Compound, Symmetry, System, Method, Result
Cu11NiSn4, "Pmm2, #25", -, r2SCAN meta-GGA, lattice parameter a 4.276 Å; cell length b 10.80 Å; lattice parameter c 4.806 Å
δ-NW, "P-6m2, #187", "Cd_W center, 1 in 18", r2SCAN meta-GGA, lattice parameter a 2.861 Å; lattice parameter c 2.930 Å; mean dopant–neighbour distance over the 6 closest atoms 2.345 Å; atomic volume change ΔΩ/Ω_0 1.996 %
Fe5Rh, C2/m, -, r2SCAN meta-GGA, lattice parameter a 9.223 Å; cell length b 2.902 Å; lattice parameter c 5.809 Å; crystal density 8.608 g/cm³; average nearest-neighbor distance 2.497 Å; β angle of the conventional unit cell 108.5 degrees
beta-O7Si2Y2, -, "Ti_Si center, 1 in 6", HSE06 hybrid DFT, lattice parameter a 6.864 Å; cell length b 9.045 Å; lattice parameter c 4.812 Å; mean dopant–neighbour distance over the 4 closest atoms 1.795 Å; atomic volume change ΔΩ/Ω_0 2.111 %
Al2As7Ga6Sb, "Pmm2, #25", -, r2SCAN meta-GGA, lattice parameter a 8.103 Å; cell length b 8.104 Å; lattice parameter c 5.725 Å
HfO4Sn, "P-421m, #113", "Ge_Sn center, 1 in 4", r2SCAN meta-GGA, lattice parameter a 4.758 Å; lattice parameter c 6.357 Å; mean dopant–neighbour distance over the 6 closest atoms 1.937 Å; atomic volume change ΔΩ/Ω_0 -2.941 %
davemaoite (CaO3Si), "Pm-3m, #221", "Ir_Ca center, 1 in 7", r2SCAN meta-GGA, lattice parameter a 3.579 Å; mean dopant–neighbour distance over the 12 closest atoms 2.550 Å; atomic volume change ΔΩ/Ω_0 0.341 %
Fe3Co5, P4mm, -, r2SCAN meta-GGA, lattice parameter a 2.818 Å; lattice parameter c 11.36 Å